DFT (LDA) run on Sr2YAuO6 [Fm-3m] (remark: doubtful) finished: electron effective mass = 0.46 m0
TASK run on Ga3AlBAs5 [R3m] finished: electron effective mass = 0.11 m0
DFT (PBEsol) run on NaScS2 [R3m] finished: electron effective mass = 0.83 m0
optB88-vdW run on SnHfS4 [R3m] (remark: doubtful: the gap is so narrow that the bands may be inverted) finished: electron effective mass = 0.91 m0
PBEsol+D3 run on Rb3Bi3Te2SSe3 [Cm] finished: electron effective mass = 0.17 m0
BEEF-vdW run on Be3ZnSeTe3 [Pm] finished: electron effective mass = 0.24 m0
DFT (PBEsol) run on Y4S4TeSe [C2/m] finished: electron effective mass = 0.41 m0
DFT (PBEsol) run on CsRbHOCl [P1] finished: electron effective mass = 0.41 m0
DFT (PBEsol) run on InAl2P2As [P3m1] finished: electron effective mass = 0.34 m0
AM05 run on Cs4AuAgAs2 [C2/m] (remark: doubtful) finished: electron effective mass = 0.40 m0
DFT (r2SCAN) run on K2NaYI6 [R3] (remark: doubtful) finished: electron effective mass = 2.73 m0
MS0 run on Sn2GeSSe5 [P3m1] (remark: doubtful: the gap is so narrow that the bands may be inverted) finished: electron effective mass = 0.44 m0
TASK run on Cd2ZnSeTe2 [I-4m2] finished: electron effective mass = 0.14 m0
hybrid DFT (HSE06) run on CsRbOsO4 [I-4] finished: electron effective mass = 2.91 m0
DFT (r2SCAN) run on MgCdZn3Se5 [R3m] finished: electron effective mass = 0.14 m0
DFT (LDA) run on Cs2LiAgThO4 [Cm] finished: electron effective mass = 0.66 m0
DFT (r2SCAN) run on Cs2AgTlCl5F [I4mm] finished: electron effective mass = 0.28 m0
mTASK run on GaAl5P3As3 [Pmm2] finished: electron effective mass = 0.31 m0
MS-B86bl run on ZnGa2STe3 [P1] finished: electron effective mass = 0.21 m0
DFT (LDA) run on Li2GeSe3 [Imm2] finished: electron effective mass = 0.31 m0
hybrid DFT (HSE06) run on Pb2CdSn3Se6 [C2/m] (remark: doubtful) finished: electron effective mass = 0.17 m0
DFT (PBEsol) run on LiAl2NbO6 [R3] (remark: doubtful) finished: electron effective mass = 2.41 m0
r²SCAN-L run on Sn2SiGeO8 [I-4m2] finished: electron effective mass = 0.24 m0
DFT (r2SCAN) run on Na2TlTaSe4 [I-42m] finished: electron effective mass = 1.04 m0
rVV10 run on NaVOBr3Cl [P1] (remark: doubtful) finished: electron effective mass = 1.45 m0
r²SCAN+D4 run on CsKRb2Na4Te4 [I4mm] finished: electron effective mass = 0.25 m0
DFT (PBEsol) run on Be3ZnS3Se [R3m] finished: electron effective mass = 0.38 m0
DFT (PBEsol) run on Al3P2As [Cm] (remark: doubtful) finished: electron effective mass = 0.32 m0
DFT (LDA) run on PbHgBr2I2 [C2/m] finished: electron effective mass = 0.26 m0
DFT (r2SCAN) run on ScNbS4 [C2/m] finished: electron effective mass = 0.44 m0
DFT (LDA) run on PbB2SeS3 [C2] (remark: doubtful) finished: electron effective mass = 0.67 m0
DFT (r2SCAN) run on Mg2GeZn2O5 [R3m] finished: electron effective mass = 0.84 m0